Simulation summary

At the optB88-vdW level, a (010)-oriented IrPtSi2 surface (space group P21/m, #11) (7.1 Å thick film) (remark: doubtful: it includes the strain energy of another functional's geometry) shows an E_surf of 2.05 J m⁻².

According to DFT-PBE, a (11-20)-oriented CHfNZr surface (space group R3m, #160) (9.7 Å thick film) (remark: doubtful: it includes the strain energy of another functional's geometry) has an E_surf of 3.15 J m⁻².

At the MACE-MPA-0 (machine-learned potential) level, a (11-20)-oriented EuP2Zn2 surface (space group P-3m1, #164) (6.0 Å thick film) shows an E_surf of 0.82 J m⁻².

According to DFT-PBEsol, a (11-20)-oriented BInP2 surface (space group R3m, #160) (3.6 Å thick film) has an E_surf of 0.25 J m⁻².